{"formula": "O interstitial in an amorphous Ga-Zn mixed oxide (Ga:Zn = 1:5 by moles of metal)", "case": "at a site where it rests at charge 0 as a peroxide ion, with O bonded to Zn at 1.99 Å, Zn at 2.02 Å, and O bonded to Zn at 2.05 Å, Zn at 2.12 Å", "xc": "DFT-HSE06", "remark": "a learned potential made the glass; not checked against measurements, and a related check on crystals missed; one site in one model", "transition level above valence band (0/-2) [eV]": 1.26}
{"formula": "Ge monovacancy in free-standing puckered GeSe monolayer", "xc": "DFT-HSE06", "remark": "the carrier is lower when delocalised; one charge is never the lowest in HSE06 (negative U); an unsure charge correction; such values missed their lab check", "transition level above valence band (+2/+1) [eV]": -0.04, "transition level below conduction band (+2/+1) [eV]": 1.94, "transition level relative to the vacuum level (+2/+1) [eV]": -5.15}
{"formula": "alpha-quartz SiO2", "case": "hydrogen in an interstitial position complexed with boron substituting for silicon, in its lowest form at each charge", "xc": "DD-r²SCAN", "remark": "not checked against measurements", "transition level above valence band (+1/0) [eV]": 1.75, "pressure coefficient of the transition level's height above the valence band (+1/0) [meV/GPa]": 55, "pressure coefficient of the transition level's depth below the conduction band (+1/0) [meV/GPa]": 74}
{"formula": "2H-MoS2", "sg": "P63/mmc", "case": "iodine substituting for sulfur", "xc": "DD-RSH-CAM", "remark": "this method missed its lab check", "transition level above valence band (+1/0) [eV]": 0.92, "transition level below conduction band (+1/0) [eV]": 0.55, "transition level above valence band (0/-1) [eV]": 1.34, "transition level below conduction band (0/-1) [eV]": 0.12}
{"formula": "3C-SiC", "case": "germanium substituting for carbon", "xc": "r²SCAN with HSE06 band edges", "transition level above valence band (+1/0) [eV]": 0.66, "transition level below conduction band (+1/0) [eV]": 1.57}
{"formula": "rutile GeO2", "case": "aluminum substituting for germanium, in its lowest form at each charge", "xc": "DFT-HSE06", "remark": "not checked against measurements", "transition level above valence band (0/-1) [eV]": 0.24, "pressure coefficient of the transition level's height above the valence band (0/-1) [meV/GPa]": -5, "pressure coefficient of the transition level's depth below the conduction band (0/-1) [meV/GPa]": 58}
{"formula": "Re_Zr in freestanding 1L ZrNCl (β phase)", "xc": "rev-vdW-DF2", "remark": "depends on the cell's size; a carrier spreads over the cell; such values missed their lab check", "transition level above valence band (+1/0) [eV]": 1.52, "transition level below conduction band (+1/0) [eV]": 0.39, "transition level relative to the vacuum level (+1/0) [eV]": -5.36, "transition level above valence band (0/-1) [eV]": 2.06, "transition level below conduction band (0/-1) [eV]": -0.15, "transition level relative to the vacuum level (0/-1) [eV]": -4.82}
{"formula": "interstitial Cr inside the layer in free-standing monolayer 2H-WSe2", "xc": "r²SCAN+rVV10", "remark": "the same atoms are lower as another defect; such values missed their lab check", "transition level above valence band (+2/+1) [eV]": -0.24, "transition level below conduction band (+2/+1) [eV]": 1.94, "transition level relative to the vacuum level (+2/+1) [eV]": -5.58, "transition level above valence band (+1/0) [eV]": 0.68, "transition level below conduction band (+1/0) [eV]": 1.02, "transition level relative to the vacuum level (+1/0) [eV]": -4.66}